Simulation summary

Q: What does MACE-MPA-0 (machine-learned potential) give for Ag2Sc2TeSe3 [Fmm2]?
A: The E_f is -0.9 eV atom⁻¹.

Q: What does PBE give for the scandium gallium nitride Sc2GaN3 [P-3m1]?
A: The E_f is -1.3 eV atom⁻¹.

Q: What does PBEsol give for the sodium platinum boride NaPt3B [P6/mmm] (remark: doubtful: it includes the strain energy of another functional's geometry)?
A: The E_f is -0.4 eV atom⁻¹.

Q: What does PBE give for ZrWSi4 [Amm2]?
A: The E_f is -0.3 eV atom⁻¹.

Task: estimate the MACE-MPA-0 (machine-learned potential) result for the hafnium zirconium tin oxide HfZr2SnO8 [Amm2].
Answer: E_f -3.1 eV atom⁻¹

Q: What does PBE+U give for Gd2CoAl3 intermetallic [P63/mmc]?
A: The E_f is -0.4 eV atom⁻¹.

Task: estimate the PET-OMat-S (machine-learned potential) result for In7N2P3As2 [Imm2].
Answer: E_f 0.0 eV atom⁻¹

Q: What does PBE give for AlB2N3 [Cmc21] (remark: doubtful: it includes the strain energy of another functional's geometry)?
A: The E_f is -1.2 eV atom⁻¹.